## aqueous conversion of [TiF(H2O)5]³⁺ (octahedral, singlet) to [TiF(H2O)6]³⁺ (pentagonal bipyramidal, singlet), mass-balanced with liquid-phase water
ωB97M-V/SMD//B3LYP-D4 with no outer waters results
remark: not checked against measurements
ΔG° at 25 °C: 8.9 kJ/mol